1. α-SrCN2 (space group Pnma): r²SCAN stiffness coefficient c<sub>44</sub> 12.7 GPa, stiffness coefficient c<sub>55</sub> 21.1 GPa, stiffness coefficient c<sub>66</sub> 17.5 GPa